Calculations on NbWS4 (Cm) with vdW-DF-cx yield a density of states within about 0.2 eV of the Fermi energy of 0.459 states/eV per atom.
Calculations on a (0001) slab of TaGeSi (P3212, #153) (6.7 Å film) with DFT (PBE) yield a density of states within about 0.2 eV of the Fermi energy of 0.732 states/eV per atom.
With DFT (PBE), we obtain for a (001) slab of titanium mononitride (8.5 Å film) a density of states within about 0.2 eV of the Fermi energy of 0.535 states/eV per atom.
With DFT (PBEsol), we obtain for rock-salt TaC (Fm-3m) a density of states within about 0.2 eV of the Fermi energy of 0.308 states/eV per atom and a Fermi velocity averaged over the Fermi surface of 9.623 10⁵ m/s.
Calculations on a (100) slab of RhNiAs (P4/nmm, #129) (3.6 Å film) with DFT (PBE) yield a density of states within about 0.2 eV of the Fermi energy of 0.842 states/eV per atom.
Calculations on a nanosheet of 1T-niobium diselenide (P-3m1, #164) (2 layers) with PBE+D3(BJ) yield a density of states within about 0.2 eV of the Fermi energy of 0.569 states/eV per atom.
Calculations on a (10-10) slab of ordered Ga0.5Al0.5 (R-3m, #166) (10.0 Å film) with RPBE (remark: doubtful) yield a density of states within about 0.2 eV of the Fermi energy of 0.388 states/eV per atom.
With LDA (VWN), we obtain for a (110) slab of ordered Mg0.5Cd0.5Ag (Fm-3m, #225) (9.3 Å film) (remark: doubtful) a density of states within about 0.2 eV of the Fermi energy of 0.370 states/eV per atom.
With DFT (LDA), we obtain for a (110) slab of RhNiAl2 (P4/mmm, #123) (10.4 Å film) a density of states within about 0.2 eV of the Fermi energy of 0.467 states/eV per atom.
Calculations on the (111) surface of IrSn2 (Fm-3m) (7.3 Å film) with DFT (r2SCAN) yield a density of states within about 0.2 eV of the Fermi energy of 0.499 states/eV per atom.
With DFT (PBEsol), we obtain for a (110) slab of bcc indium (15.7 Å film) (remark: doubtful) a density of states within about 0.2 eV of the Fermi energy of 0.565 states/eV per atom.
With DFT (r2SCAN), we obtain for MoReS2Se2 (Cm, #8) a density of states within about 0.2 eV of the Fermi energy of 0.411 states/eV per atom.
Calculations on a thin (111)-oriented layer of Au3Cu (about 9 Å thick, with Mg for the outermost Au) with DFT (PBE) (remark: doubtful) yield a density of states within about 0.2 eV of the Fermi energy of 0.398 states/eV per atom.
With revPBE, we obtain for a (10-10) slab of Mn3Ir (P63/mmc, #194) (4.4 Å film) (remark: doubtful) a density of states within about 0.2 eV of the Fermi energy of 1.421 states/eV per atom.
Calculations on TiSn2Se6 (C2/m, #12) with DFT (PBE) yield a density of states within about 0.2 eV of the Fermi energy of 0.290 states/eV per atom.
With SCAN, we obtain for a (010) film of TiSi (about 12 Å thick) a density of states within about 0.2 eV of the Fermi energy of 0.617 states/eV per atom.